Formula & Symmetry & Theory & Result \\
\hline
CaPtP & P63/mmc & SevenNet-l3i5 (machine-learned potential) & shear modulus (Hill average) 20.29 GPa; Young's modulus (Hill average) 56.86 GPa; elastic constant C11 163.3 GPa; elastic constant C12 140.6 GPa; elastic constant C13 56.71 GPa; elastic constant C33 103.4 GPa \\
Sr₂Pt₄Si₃ & No. 119 & PET-OMAD-S (machine-learned potential) & shear modulus (Hill average) 40.19 GPa; Young's modulus (Hill average) 108.3 GPa; elastic constant C11 172.2 GPa; elastic constant C12 72.10 GPa; elastic constant C13 96.16 GPa; elastic constant C33 200.4 GPa \\
Rh4Co4Hg4Al3Ga & P-43m & MACE-MPA-0 (machine-learned potential) & shear modulus (Hill average) 34.53 GPa; Young's modulus (Hill average) 96.89 GPa; highest zone-centre vibration of the computed cell 243.0 cm⁻¹; energy of mixing from RhCoHgAl and RhCoHgGa in the F-43m structure 0.812 meV/atom; Poisson's ratio (Hill average) 0.403; longitudinal speed of sound in a polycrystal 4.375 km/s \\
PdPtSi₂ & No. 31 & MACE-MPA-0 (machine-learned potential) & shear modulus (Hill average) 64.80 GPa; Young's modulus (Hill average) 172.0 GPa; highest zone-centre vibration of the computed cell 349.3 cm⁻¹; energy of mixing from PtSi and PdSi in the Pnma structure -8.791 meV/atom; Poisson's ratio (Hill average) 0.327; longitudinal speed of sound in a polycrystal 5.036 km/s \\
Ba3NbSn2O9 & P-3m1 & SevenNet-0 (machine-learned potential) & shear modulus (Hill average) 69.71 GPa; Young's modulus (Hill average) 171.3 GPa; highest zone-centre vibration of the computed cell 514.6 cm⁻¹; Poisson's ratio (Hill average) 0.229; longitudinal speed of sound in a polycrystal 5.500 km/s; transverse speed of sound in a polycrystal 3.262 km/s \\
Sr₂Ca₂In₂N & No. 141 & MACE-MPA-0 (machine-learned potential) & shear modulus (Hill average) 26.17 GPa; Young's modulus (Hill average) 64.16 GPa; elastic constant C11 79.00 GPa; elastic constant C12 13.86 GPa; elastic constant C13 27.77 GPa; elastic constant C33 55.51 GPa \\
In₂Ga₄PSb₅ & No. 156 & SG4 & shear modulus (Hill average) 23.83 GPa; Young's modulus (Hill average) 61.64 GPa; elastic constant C11 79.96 GPa; elastic constant C12 35.96 GPa; elastic constant C13 27.56 GPa \\
Zr₆PdTe₂ & No. 189 & PET-MAD-S 1.6 (machine-learned potential) & shear modulus (Hill average) 54.09 GPa; Young's modulus (Hill average) 140.8 GPa; elastic constant C11 187.6 GPa; elastic constant C12 75.90 GPa; elastic constant C13 88.91 GPa; elastic constant C33 181.4 GPa \\
NbVO₅ & No. 11 & MACE-MPA-0 (machine-learned potential) & shear modulus (Hill average) 41.92 GPa; Young's modulus (Hill average) 108.4 GPa; Poisson's ratio (Hill average) 0.293; longitudinal speed of sound in a polycrystal 6.118 km/s; transverse speed of sound in a polycrystal 3.308 km/s; elastic Debye temperature 457.6 K \\
Nb₈Ni₃Pt & No. 12 & MACE-MPA-0 (machine-learned potential) & shear modulus (Hill average) 40.15 GPa; Young's modulus (Hill average) 112.6 GPa; highest zone-centre vibration of the computed cell 217.4 cm⁻¹; energy of mixing from Nb2Pt and Nb2Ni in the Fmmm structure -0.404 meV/atom; Poisson's ratio (Hill average) 0.402; longitudinal speed of sound in a polycrystal 5.058 km/s \\
Mg₃HgSe₄ & No. 215 & HSE06 & shear modulus (Hill average) 17.03 GPa; Young's modulus (Hill average) 45.84 GPa; elastic constant C11 62.53 GPa; elastic constant C12 43.09 GPa; elastic constant C44 24.79 GPa; Poisson's ratio (Hill average) 0.346 \\
Cd₄Zn₆Te₃SSe₆ & No. 6 & Stillinger-Weber (force field) & shear modulus (Hill average) 28.79 GPa; Young's modulus (Hill average) 75.10 GPa; highest zone-centre vibration of the computed cell 406.8 cm⁻¹; energy of mixing from Cd2Zn3S2Se3 and Cd2Zn3Te2Se3 in the R3m structure 11.62 meV/atom; Poisson's ratio (Hill average) 0.305; longitudinal speed of sound in a polycrystal 4.301 km/s \\